With PBEsol, we obtain for Mg2Zr [#227] a formation energy of 0.18 eV/atom.